Computed values

Task: estimate the B2GP-PLYP-D3(BJ)//ωB97X-D3(BJ) result for the gas-phase dissociative electron attachment e⁻ + toluene → Ph⁻ + CH3 (remark: not checked against measurements).
Answer: thermochemical threshold energy at 0 K 3.29 eV

Task: estimate the ωB97M-V//ωB97X-D3(BJ) result for the gas-phase dissociative ionization e⁻ + SnEt3Cl → SnEt2Cl + C2H5⁺ + 2 e⁻ (remark: not checked against measurements).
Answer: thermochemical threshold energy at 0 K 10.74 eV

Q: What does r²SCAN-D4//ωB97X-D3(BJ) give for the gas-phase dissociative ionization e⁻ + SiClI3 → SiI3⁺ + Cl + 2 e⁻ (remark: not checked against measurements)?
A: The thermochemical threshold energy at 0 K is 11.45 eV.

Task: estimate the ωB97M-V//ωB97X-D3(BJ) result for the gas-phase dissociative ionization e⁻ + Nb(NtBu)Br → NbBr⁺ + NtBu + 2 e⁻ (remark: not checked against measurements).
Answer: thermochemical threshold energy at 0 K 12.43 eV

Task: estimate the r²SCAN-D4//ωB97X-D3(BJ) result for the gas-phase ion-pair formation e⁻ + SbH2I → SbH2⁺ + I⁻ + e⁻ (remark: not checked against measurements).
Answer: thermochemical threshold energy at 0 K 7.96 eV

Task: estimate the B2GP-PLYP-D3(BJ)//ωB97X-D3(BJ) result for the gas-phase ion-pair formation e⁻ + GeMe2(OH)2 → GeMe(OH)2⁺ + CH3⁻ + e⁻ (remark: not checked against measurements).
Answer: thermochemical threshold energy at 0 K 10.33 eV

Q: What does ωB97M-V//ωB97X-D3(BJ) give for the gas-phase ion-pair formation e⁻ + Ti(OiPr)2 → Ti(OiPr)⁺ + OiPr⁻ + e⁻ (remark: not checked against measurements)?
A: The thermochemical threshold energy at 0 K is 9.16 eV.

Q: What does B2GP-PLYP-D3(BJ)//ωB97X-D3(BJ) give for the gas-phase dissociative electron attachment e⁻ + TaEtCl → TaEt + Cl⁻ (remark: not checked against measurements; a ground state's spin is unsure)?
A: The thermochemical threshold energy at 0 K is 1.70 eV.